vanadium aluminum carbide MAX phase; PBEsol; ρ_calc: 5.01 g/cm3; E_hull (compound itself excluded from the hull): -58 meV per atom; DOS at the Fermi level: 0.58 per eV per atom; vs experiment: density = 4.81 g/cm³ (polycrystal)
Ti4Zn2O [C2/m]; r2SCAN; ρ_calc: 5.67 g/cm3; E_hull (compound itself excluded from the hull): 41 meV per atom; cohesive energy (E_coh): 4.47 eV per atom; DOS at the Fermi level: 0.74 per eV per atom
Ti8W2Ir [C2/m], no spin; r2SCAN; ρ_calc: 8.80 g/cm3; cohesive energy (E_coh): 5.72 eV per atom; DOS at the Fermi level: 1.057 per eV per atom
hexagonal Pd2As [P-62m, #189]; r2SCAN; ρ_calc: 10.18 g/cm3; E_hull (compound itself excluded from the hull): 14 meV per atom; cohesive energy (E_coh): 4.05 eV per atom; DOS at the Fermi level: 0.54 per eV per atom; vs experiment: density = 10.33 g/cm³ (β, Fe2P type (C22), directly measured density)
triclinic RhZr7O16 [P1, #1]; r2SCAN; ρ_calc: 6.05 g/cm3; E_hull (compound itself excluded from the hull): 78 meV per atom; cohesive energy (E_coh): 7.10 eV per atom
orthorhombic Hf23TiN12 [Pmm2, #25]; r2SCAN; ρ_calc: 13.07 g/cm3; E_hull (compound itself excluded from the hull): 19 meV per atom; cohesive energy (E_coh): 7.14 eV per atom; DOS at the Fermi level: 0.42 per eV per atom
Er2HfS5 [Pnma]; HSE06; ρ_calc: 7.08 g/cm3; E_hull (compound itself excluded from the hull): 31 meV per atom
tetragonal Ti4WIr3 [I4/mmm, #139]; r2SCAN; ρ_calc: 13.18 g/cm3; E_hull (compound itself excluded from the hull): -7 meV per atom; cohesive energy (E_coh): 6.81 eV per atom; DOS at the Fermi level: 0.49 per eV per atom